Simulation summary

Calculations on cryolite-type sodium yttrium chloride with r2SCAN+rVV10 yield a mean phonon frequency ⟨ω⟩ for Na atoms of 139 cm-1, a mean phonon frequency ⟨ω⟩ for Y atoms of 156 cm-1 and a mean phonon frequency ⟨ω⟩ for Cl atoms of 149 cm-1.
With r2SCAN+U, we obtain for Ba2CeSbO6 [C2/m] a mean phonon frequency ⟨ω⟩ for Ba atoms of 91 cm-1, a mean phonon frequency ⟨ω⟩ for Ce atoms of 155 cm-1, a mean phonon frequency ⟨ω⟩ for Sb atoms of 244 cm-1 and a mean phonon frequency ⟨ω⟩ for O atoms of 366 cm-1.
Calculations on Ca2Cu2ZrS5 [C2/m] with DFT (r2SCAN) yield a mean phonon frequency ⟨ω⟩ for Ca atoms of 148 cm-1, a mean phonon frequency ⟨ω⟩ for Cu atoms of 125 cm-1, a mean phonon frequency ⟨ω⟩ for Zr atoms of 143 cm-1 and a mean phonon frequency ⟨ω⟩ for S atoms of 240 cm-1.
Calculations on Al2SnTe [I-42d] with r2SCAN+rVV10 yield a mean phonon frequency ⟨ω⟩ for Al atoms of 256 cm-1, a mean phonon frequency ⟨ω⟩ for Sn atoms of 117 cm-1 and a mean phonon frequency ⟨ω⟩ for Te atoms of 103 cm-1.
With r2SCAN+U, we obtain for MnAs2O4 [P42/mbc] a mean phonon frequency ⟨ω⟩ for Mn atoms of 195 cm-1, a mean phonon frequency ⟨ω⟩ for As atoms of 222 cm-1 and a mean phonon frequency ⟨ω⟩ for O atoms of 410 cm-1.
With DFT (r2SCAN), we obtain for Ba2Sb2O7 [Imma] a mean phonon frequency ⟨ω⟩ for Ba atoms of 108 cm-1, a mean phonon frequency ⟨ω⟩ for Sb atoms of 228 cm-1 and a mean phonon frequency ⟨ω⟩ for O atoms of 414 cm-1.
With DFT (r2SCAN), we obtain for TiGe2O6 [C2/c] a mean phonon frequency ⟨ω⟩ for Ti atoms of 332 cm-1, a mean phonon frequency ⟨ω⟩ for Ge atoms of 298 cm-1 and a mean phonon frequency ⟨ω⟩ for O atoms of 478 cm-1.
Calculations on Cu3TaSe2S2 [Cmm2] with DFT (r2SCAN) yield a mean phonon frequency ⟨ω⟩ for Cu atoms of 129 cm-1, a mean phonon frequency ⟨ω⟩ for Ta atoms of 163 cm-1, a mean phonon frequency ⟨ω⟩ for Se atoms of 163 cm-1 and a mean phonon frequency ⟨ω⟩ for S atoms of 278 cm-1.
With r2SCAN+rVV10, we obtain for Cs4CdSb2Cl12 [R-3m] a mean phonon frequency ⟨ω⟩ for Cs atoms of 46 cm-1, a mean phonon frequency ⟨ω⟩ for Cd atoms of 112 cm-1, a mean phonon frequency ⟨ω⟩ for Sb atoms of 125 cm-1 and a mean phonon frequency ⟨ω⟩ for Cl atoms of 131 cm-1.
With DFT (r2SCAN), we obtain for Zn4SeS3 [R3m] a mean phonon frequency ⟨ω⟩ for Zn atoms of 150 cm-1, a mean phonon frequency ⟨ω⟩ for Se atoms of 171 cm-1 and a mean phonon frequency ⟨ω⟩ for S atoms of 271 cm-1.
Calculations on Ca2YNbO6 [P21/c] with DFT (r2SCAN) yield a mean phonon frequency ⟨ω⟩ for Ca atoms of 204 cm-1, a mean phonon frequency ⟨ω⟩ for Y atoms of 198 cm-1, a mean phonon frequency ⟨ω⟩ for Nb atoms of 247 cm-1 and a mean phonon frequency ⟨ω⟩ for O atoms of 395 cm-1.
Calculations on Ba3Si2B6O16 [P-1] with DFT (r2SCAN) yield a mean phonon frequency ⟨ω⟩ for Ba atoms of 102 cm-1, a mean phonon frequency ⟨ω⟩ for Si atoms of 602 cm-1, a mean phonon frequency ⟨ω⟩ for B atoms of 856 cm-1 and a mean phonon frequency ⟨ω⟩ for O atoms of 542 cm-1.